DFT results

clean TiN(100) surface, reaction [C2H5S2]* + Ru(tmm)(CO)3 → [C2H5S2]Ru(tmm)(CO)2* + CO (Ru(tmm)(CO)3 = tricarbonyl(trimethylenemethane)ruthenium) at a full inhibitor layer of 1,2-ethanedithiol (bound by ethanedithiol → C2H5S2* + ½ H2; 3.4 per nm²), 1.78 nm² supercell, gas pressure 10 Pa
functional: transition-state theory on optB88-vdW//r2SCAN+rVV10
remark: not checked against measurements; an unconfirmed saddle; its electronic state is in doubt; the reference layer relaxed to a lower form; with estimated vibrations
log10 of the net rate per site in s⁻¹, ignoring competing reactions (150 °C): -13.6
log10 of the net rate per site in s⁻¹, ignoring competing reactions (250 °C): -11.5
log10 of the net rate per site in s⁻¹, ignoring competing reactions (350 °C): -10.0

methylated amorphous SiO2 with 2.8 Si-CH3/nm² and 1.4 OH/nm² (model of SiOCH), reaction CCTBA → Co2(CO)5(C6H10)* + CO (CCTBA = dicobalt hexacarbonyl tert-butylacetylene), 1.45 nm² supercell, gas pressure 10 Pa
functional: transition-state theory on rev-vdW-DF2//r2SCAN+rVV10
remark: this method missed its lab check on sticking probabilities; from a constrained structure, not a true saddle; one patch of a glass that a learned potential made; the slab may have a lower form; with estimated vibrations
log10 of the net rate per site in s⁻¹, ignoring competing reactions (150 °C): -14.6
log10 of the net rate per site in s⁻¹, ignoring competing reactions (250 °C): -12.4
log10 of the net rate per site in s⁻¹, ignoring competing reactions (350 °C): -11.0
log10 of the net rate per site in s⁻¹, ignoring competing reactions (450 °C): -9.8

amorphous HfO2 surface with an OH density of 6.7 nm⁻², reaction O-H* + Si(nPr)Cl3 → O-Si(nPr)Cl2* + HCl (Si(nPr)Cl3 = trichloro(propyl)silane), 1.19 nm² supercell, gas pressure 10 Pa
functional: transition-state theory on ωB97M-V//r2SCAN+rVV10
remark: r2SCAN+rVV10 missed its lab check on sticking probabilities; a higher saddle may lie on the way; includes a rearrangement of the surface; one patch of a glass that a learned potential made; other bonds change too; the saddle may be that of another motion
log10 of the net rate per site in s⁻¹, ignoring competing reactions (150 °C): 4.2
log10 of the net rate per site in s⁻¹, ignoring competing reactions (250 °C): 3.6
log10 of the net rate per site in s⁻¹, ignoring competing reactions (350 °C): 2.8
log10 of the net rate per site in s⁻¹, ignoring competing reactions (450 °C): 2.2

bare W(110) surface, reaction HfCp(NMe2)3 → Hf(C5H5)(NMe2)2* + NMe2* (HfCp(NMe2)3 = (cyclopentadienyl)tris(dimethylamido)hafnium) at a full inhibitor layer of 1-octanethiol (bound by OctSH → C8H17S* + ½ H2; 6.1 per nm²), less one molecule per cell,, 1.48 nm² supercell, gas pressure 10 Pa
functional: transition-state theory on r2SCAN+rVV10
remark: not checked against measurements; from a constrained structure, not a true saddle; the final products' energy is unknown; the inhibitors move aside, over an unknown barrier; with estimated vibrations
log10 of the net rate per site in s⁻¹, ignoring competing reactions (150 °C): -103.6
log10 of the net rate per site in s⁻¹, ignoring competing reactions (250 °C): -85.2
log10 of the net rate per site in s⁻¹, ignoring competing reactions (350 °C): -72.6

bare Cu(111) surface, reaction [C6H5O]* + HfCl4 → Cl* + [C6H5O]HfCl3 at a full inhibitor layer of phenol (bound by phenol → C6H5O* + ½ H2; 4.7 per nm²), less one molecule per cell,, 1.48 nm² supercell, gas pressure 10 Pa
functional: transition-state theory on rev-vdW-DF2//r2SCAN+rVV10
remark: not checked against measurements; no saddle was found; the products lie above the transition state; with estimated vibrations
log10 of the net rate per site in s⁻¹, ignoring competing reactions (150 °C): 4.2
log10 of the net rate per site in s⁻¹, ignoring competing reactions (250 °C): 4.1
log10 of the net rate per site in s⁻¹, ignoring competing reactions (350 °C): 4.1

bare Ru(0001) surface, reaction [C5H14NSi]* + NiCp2 → C5H5* + [C5H14NSi]Ni(C5H5)* (NiCp2 = bis(cyclopentadienyl)nickel) at a full inhibitor layer of (dimethylamino)trimethylsilane (bound by SiMe3(NMe2) → SiC5H14N* + ½ H2; 1.9 per nm²), 1.57 nm² supercell, gas pressure 10 Pa
functional: transition-state theory on rev-vdW-DF2//r2SCAN+rVV10
remark: not checked against measurements; from a constrained structure, not a true saddle; the final products' energy is unknown; with estimated vibrations
log10 of the net rate per site in s⁻¹, ignoring competing reactions (150 °C): -36.4
log10 of the net rate per site in s⁻¹, ignoring competing reactions (250 °C): -30.0
log10 of the net rate per site in s⁻¹, ignoring competing reactions (350 °C): -25.5

amorphous Al2O3 surface with an OH density of 7.2 nm⁻², reaction O-H* + WOCl4 → O-WOCl3* + HCl at a full inhibitor layer of (dimethylamino)trimethylsilane (bound by SiMe3(NMe2) + H* → SiC3H9* + C2H7N; 2.7 per nm²), 1.11 nm² supercell, gas pressure 10 Pa
functional: transition-state theory on HSE06-D3(BJ)//r2SCAN+rVV10
remark: not checked against measurements; one patch of a glass that a learned potential made; the slab has a lower form; with estimated vibrations
log10 of the net rate per site in s⁻¹, ignoring competing reactions (250 °C): -5.7
log10 of the net rate per site in s⁻¹, ignoring competing reactions (400 °C): -4.7
log10 of the net rate per site in s⁻¹, ignoring competing reactions (550 °C): -4.0

β-Si3N4(0001) with 6.0 OH and 6.0 NH per nm², carrying the product of O-H* + Ru(EtCp)(NC4H4) → O-Ru(EtCp)* + pyrrole, reaction Ru(EtCp)* + H2 → RuH* + EtCpH, 1.50 nm² supercell, gas pressure 10 Pa
functional: transition-state theory on rev-vdW-DF2//r2SCAN+rVV10
remark: not checked against measurements; a spin crossing wasn't calculated; other bonds change too; the saddle may be that of another motion; the slab has a lower form; with estimated vibrations
log10 of the net rate per site in s⁻¹, ignoring competing reactions (150 °C): -39.5
log10 of the net rate per site in s⁻¹, ignoring competing reactions (250 °C): -31.5
log10 of the net rate per site in s⁻¹, ignoring competing reactions (350 °C): -26.0
log10 of the net rate per site in s⁻¹, ignoring competing reactions (450 °C): -22.0

OH/H-terminated Si0.5Ge0.5(100) (Si-OH and Ge-H on every dimer, alternating from side to side along the row), reaction Ge-H* + MoO2Cl2 → Ge-(MoO2Cl2·H)*, 1.22 nm² supercell, gas pressure 10 Pa
functional: transition-state theory on rev-vdW-DF2//r2SCAN+rVV10
remark: this method missed its lab check on sticking probabilities; a lower, reacted state exists; one random arrangement of the alloy; the product can fall back, so it assumes a further step that takes 1 s; with estimated vibrations
log10 of the net rate per site in s⁻¹, ignoring competing reactions (150 °C): -6.8
log10 of the net rate per site in s⁻¹, ignoring competing reactions (250 °C): -8.2
log10 of the net rate per site in s⁻¹, ignoring competing reactions (350 °C): -9.2
log10 of the net rate per site in s⁻¹, ignoring competing reactions (450 °C): -9.8

clean c-TaN(100), distorted, reaction Hf(NMe2)4 → C8H23HfN4* + H* (by C-H scission, on the surface's metal atoms; Hf(NMe2)4 = tetrakis(dimethylamido)hafnium), 1.54 nm² supercell, gas pressure 10 Pa
functional: transition-state theory on r2SCAN+rVV10
remark: this method missed its lab check on sticking probabilities; a structure isn't fully relaxed; assumes that the H is carried off; includes a rearrangement of the surface; the ideal slab's distortion is peculiar to this cell
log10 of the net rate per site in s⁻¹, ignoring competing reactions (150 °C): 1.6
log10 of the net rate per site in s⁻¹, ignoring competing reactions (250 °C): 3.4
log10 of the net rate per site in s⁻¹, ignoring competing reactions (350 °C): 4.0
log10 of the net rate per site in s⁻¹, ignoring competing reactions (450 °C): 4.0

bare Mo(110) surface, reaction C4H9S* + H2 → BuSH + H* at a full inhibitor layer of butanethiol (bound by BuSH → C4H9S* + ½ H2; 5.9 per nm²), 1.54 nm² supercell, gas pressure 10 Pa
functional: transition-state theory on r2SCAN+rVV10
remark: this method missed its lab check on layers' densities and losses; a higher saddle may lie on the way; an upper limit; the loss may only thin the layer
log10 of the net rate per site in s⁻¹, ignoring competing reactions (150 °C): -13.7
log10 of the net rate per site in s⁻¹, ignoring competing reactions (250 °C): -9.4
log10 of the net rate per site in s⁻¹, ignoring competing reactions (350 °C): -6.6
log10 of the net rate per site in s⁻¹, ignoring competing reactions (450 °C): -4.6

amorphous Si2N2O with 1.7 NH2, 3.4 OH and 3.4 NH per nm², reaction O-H* + Hf(NMe2)4 → O-Hf(NMe2)3* + HNMe2 (Hf(NMe2)4 = tetrakis(dimethylamido)hafnium) at a full inhibitor layer of (dimethylamino)trimethylsilane (bound by SiMe3(NMe2) + H* → SiC3H9* + C2H7N; 2.5 per nm²), 1.18 nm² cell, gas at 10 Pa
functional: transition-state theory on HSE06-D3(BJ)//r2SCAN+rVV10
remark: not checked against measurements; from a constrained structure, not a true saddle; its edge-sharing tetrahedra may be unusually reactive; one patch of a glass that a learned potential made; the final products' energy is unknown; the slab has a lower form; with estimated vibrations
log10 of the net rate per site in s⁻¹, ignoring competing reactions (150 °C): -52.6
log10 of the net rate per site in s⁻¹, ignoring competing reactions (250 °C): -44.3
log10 of the net rate per site in s⁻¹, ignoring competing reactions (350 °C): -38.7